Computed values

Task: estimate the PBEsol on HSE06 geometries result for the B–F complex (B_{Si}–F_{O}) in quartz (silica) (P3221) (charge -1, spin 1/2, about C1 symmetry, nucleus: F with 1 B at 1.48 Å, part of the defect, 2.1 Å from the atom with the most spin) (remark: this charge is never the stable one; in a test radical the isotropic part was over 25% off the all-electron value).
Answer: a_iso(¹⁹F) 1001 MHz and anisotropic ¹⁹F hyperfine constant b (A∥ = a + 2b) 121 MHz

Q: What does DD-PBE0 on HSE06 geometries give for the F–H complex (F_{i}–H_{i}) in monoclinic hafnium oxide (P21/c) (charge -1, spin 1/2, about C1 symmetry, nucleus: F with 3 Hf at 2.10 to 2.49 Å and 2 O at 2.25 Å, part of the defect, 3.45 Å from the atom with the most spin) (remark: this charge is never the stable one)?
A: The a_iso(¹⁹F) is 3.96 MHz, the anisotropic ¹⁹F hyperfine constant b (A∥ = a + 2b) is 2.54 MHz and the spin density integrated over the atom's Voronoi cell is 0.003 electrons.

Task: estimate the PBEsol on HSE06 geometries result for the F–F complex (F_{O}–F_{i}) in IGZO (P2/m) (Ga and Zn ordered in rows, charge +1, spin 1/2, on the O site with 2 Ga and 2 Zn at a mean 1.99 Å, about C1 symmetry, nucleus: F with 1 Ga at 1.83 Å, part of the defect, 4.05 Å from the atom with the most spin) (remark: in a test radical the isotropic part was over 25% off the all-electron value).
Answer: a_iso(¹⁹F) -1.72 MHz and anisotropic ¹⁹F hyperfine constant b (A∥ = a + 2b) 2.30 MHz

Task: estimate the DD-PBE0 on HSE06 geometries result for the Au–F complex (Au_{Si}–F_{i}) in silicon (charge 0, spin 1, about Cs symmetry, nucleus: F with 1 Si at 1.62 Å, part of the defect, 3.01 Å from the atom with the most spin) (remark: the ground state is unsure).
Answer: a_iso(¹⁹F) -4.82 MHz, anisotropic ¹⁹F hyperfine constant b (A∥ = a + 2b) -1.29 MHz and spin density integrated over the atom's Voronoi cell 0.023 electrons

Q: What does PBEsol on HSE06 geometries give for a vacancy of Si next to interstitial F in 4H-SiC (P63mc) (4H polytype, charge 0, spin 3/2, on the hexagonal site of Si, about Cs symmetry, nucleus: F with 1 C at 1.44 Å, part of the defect, 2.45 Å from the atom with the most spin) (remark: a state with opposed spins is lower; not HSE06's ground state; in a test radical the isotropic part was over 25% off the all-electron value)?
A: The a_iso(¹⁹F) is 351 MHz and the anisotropic ¹⁹F hyperfine constant b (A∥ = a + 2b) is -21.6 MHz.